First-principles data

crystal; space group; case; method; E_surf [J m⁻²]
CsRbHOCl; Cm, No. 8; (010) surface plane, 10.8 Å film; r²SCAN+D4; 0.42